Computed values

When the vapor-phase oxidative addition (OA) step NiCl$_2$ + Si$_2$H$_6$ → Ni(SiH$_3$)$_2$Cl$_2$ is calculated with ωB97X-D3(BJ), the reaction entropy at 298 K and 1 bar is -147.5 J/(mol K) and the zero-point contribution to the reaction enthalpy is 8.0 kJ/mol. When the gas-phase reaction HF + SiH(NH2)3 → H2 + SiF(NH2)3 (second reactant: a molecular model of a hydride on nitride; surface modeled: silicon nitride) is calculated with ωB97X-D3(BJ), the reaction entropy at 298 K and 1 bar is -23.4 J/(mol K) and the zero-point contribution to the reaction enthalpy is -12.2 kJ/mol. We ran ωB97X-D3(BJ) on the metathesis reaction MoOF$_4$ + Al(CH$_3$)$_2$Cl → MoOClF$_3$ + Al(CH$_3$)$_2$F in the gas phase and found that its reaction entropy at 298 K and 1 bar is 13.8 J/(mol K) and its zero-point contribution to the reaction enthalpy is -0.5 kJ/mol. When the abstraction reaction AlH(CH$_3$)$_2$ + NH$_2$ → AlH(CH$_2$)(CH$_3$) + NH$_3$ in the gas phase is calculated with ωB97X-D3(BJ), the reaction entropy at 298 K and 1 bar is -5.4 J/(mol K) and the zero-point contribution to the reaction enthalpy is 7.9 kJ/mol. We ran ωB97X-D3(BJ) on the gas-phase reaction Ru(chd)(CO)2 + Si(OH)(CH3)(OSiH3)2 → RuH(OSi(CH3)(OSiH3)2)(chd)(CO)2 (second reactant: a molecular model of a silanol beside a methyl; surface modeled: a low-k organosilicate; chd: 1,3-cyclohexadiene) (remark: the new group bends back onto the metal, which a surface may not allow) and found that its reaction entropy at 298 K and 1 bar is -230.7 J/(mol K) and its zero-point contribution to the reaction enthalpy is 5.4 kJ/mol. We ran ωB97X-D3(BJ) on the gas-phase reaction MoCl5 + B(OH)(OSiH3)2 → Mo(OB(OSiH3)2)Cl4 + HCl (second reactant: a molecular model of boron's hydroxyl; surface modeled: silica) and found that its reaction entropy at 298 K and 1 bar is -37.2 J/(mol K) and its zero-point contribution to the reaction enthalpy is -11.7 kJ/mol. We ran ωB97X-D3(BJ) on the metathesis reaction RhCl(CO)$_2$ + AlH$_3$ → RhH(CO)$_2$ + AlH$_2$Cl in the gas phase and found that its reaction entropy at 298 K and 1 bar is 22.1 J/(mol K) and its zero-point contribution to the reaction enthalpy is 2.4 kJ/mol. We ran ωB97X-D3(BJ) on gas-phase ligand exchange between Ni(TMEDA)Cl$_2$ and BH$_3$ to give NiH(TMEDA)Cl and BH$_2$Cl (tmeda: tetramethylethylenediamine) (remark: a ground state's spin is unsure) and found that its reaction entropy at 298 K and 1 bar is 23.3 J/(mol K) and its zero-point contribution to the reaction enthalpy is -0.8 kJ/mol. When the gas-phase ligand exchange TaBr5 + Al(CH3)2Cl → TaBr4Cl + Al(CH3)2Br is calculated with ωB97X-D3(BJ), the reaction entropy at 298 K and 1 bar is 7.0 J/(mol K) and the zero-point contribution to the reaction enthalpy is 0.4 kJ/mol. We ran ωB97X-D3(BJ) on the vapor-phase oxidative addition (OA) step IrCl(CO)$_2$ + H$_2$ → IrH$_2$Cl(CO)$_2$ and found that its reaction entropy at 298 K and 1 bar is -126.1 J/(mol K) and its zero-point contribution to the reaction enthalpy is 17.3 kJ/mol. We ran ωB97X-D3(BJ) on the reaction TaBr$_5$(g) + Si$_2$H$_6$(g) → Ta(SiH$_3$)Br$_4$(g) + SiH$_3$Br(g) and found that its reaction entropy at 298 K and 1 bar is 11.8 J/(mol K) and its zero-point contribution to the reaction enthalpy is 2.9 kJ/mol. We ran ωB97X-D3(BJ) on the abstraction reaction HfF$_4$ + SiH$_3$ → HfF$_3$ + SiH$_3$F in the gas phase and found that its reaction entropy at 298 K and 1 bar is 13.4 J/(mol K) and its zero-point contribution to the reaction enthalpy is 9.0 kJ/mol.